* BaPbTi2O6 (#107): r²SCAN (remark: doubtful: the cell and its end members may not have kept one structure) energy of mixing from BaTiO3 and PbTiO3 in the P4mm structure 3.562 meV/atom